[r2SCAN on HSE06 geometries] m-ZrO2, Nb(Zr)–Sc(Zr), charge -1, spin 1/2, about C1 symmetry, nucleus: Sc with 7 O at 2.07 to 2.32 Å, part of the defect, 3.87 Å from the atom with the most spin (remark: transition-metal guests' couplings missed their lab check): ⁴⁵Sc isotropic hfc constant = 4.32 MHz, ⁴⁵Sc dipolar hyperfine coupling constant T (A_∥ = a_iso + 2T) = 0.77 MHz
[PBEsol on HSE06 geometries] monoclinic HfO2 in P21/c, Al on Hf's site next to Sc on Hf's site, charge -1, spin 1/2, about C1 symmetry, nucleus: Sc with 7 O at 2.04 to 2.76 Å, part of the defect, 2.76 Å from the atom with the most spin (remark: transition-metal guests' couplings missed their lab check; this charge is never the stable one): ⁴⁵Sc isotropic hfc constant = 3.42 MHz, ⁴⁵Sc dipolar hyperfine coupling constant T (A_∥ = a_iso + 2T) = 2.18 MHz